Simulation summary

According to r²SCAN ΔSCF on r²SCAN+rVV10 geometries, a surface Mo atom (bonded to 10 Mo, and to B of the adsorbate; level with the adsorbate-free surface's top heavy atom) beside the adsorbed product of the step B2H6 → H* + B2H5* (B2H6 dissociates at its B-H bond) on pristine Mo(110) (coverage 0.89 per nm²) (remark: its lab check passed, but had no case like this; the product may have lower forms) has a Mo 3d5/2 binding energy (referenced to the Fermi level, calibrated to one measured line) of 227.67 eV, a binding energy offset of the molybdenum 3d5/2 photoemission peak from the substrate's own peak of -0.23 eV, a ΔBE_initial(Mo 3d5/2) vs. substrate peak of -0.16 eV and a final-state component of the Mo 3d5/2 CLS (referenced to the substrate line) of -0.07 eV. According to RPBE ΔSCF on r²SCAN+rVV10 geometries, a Mo atom (in ClMoO2; bonded to 2 O and Cl, and to Co of the surface) of the adsorbed product of the step MoO2Cl2 → MoO2Cl* + Cl* on pristine Co(0001) (coverage 1.19 per nm²) (remark: its lab check passed, but had no case like this; its calibration, in a metal, may not carry over; the product may have lower forms; less sure for a transition metal in a compound) has a Mo 3d5/2 binding energy (referenced to the Fermi level, calibrated to one measured line) of 229.24 eV.